DD-PBE0 on HSE06 geometries run on w-aluminum nitride, Mg_{Al}-H_{i}, spin-1/2 center with charge -1, near-Cs symmetry (remark: this charge is never the stable one) finished: total spin population on the Al atoms = 0.08 electrons, total spin population on the H atoms = 0.53 electrons, total spin population on the Mg atoms = 0.00 electrons, total spin population on the N atoms = 0.40 electrons
HSE06 run on corundum (alumina), C_{O}-Ge_{Al}, defect charge 0, electron spin 1/2, point symmetry ~C1 finished: total spin population on the Al atoms = 0.08 electrons, total spin population on the C atoms = 0.74 electrons, total spin population on the Ge atoms = 0.01 electrons, total spin population on the O atoms = 0.17 electrons